{"formula": "RbKBaSrI6", "sg": "No. 146", "xc": "HSE06 hybrid DFT", "theoretical minimum direct band gap [eV]": 5.053}